First-principles data

amorphous SiO2 with an areal OH density of 4.1 groups/nm², reaction O-H* + SiMe3(OEt) → O-SiMe3* + EtOH (first ligand exchange), surface supercell of 1.45 nm² by rev-vdW-DF2//r²SCAN+rVV10 (remark: r2SCAN+rVV10 missed its lab check on barriers; one patch of a glass that a learned potential made) → activation barrier relative to the adsorbed state 1.33 eV, ETS relative to separated reactants 0.31 eV, reverse barrier from the adsorbed products 1.40 eV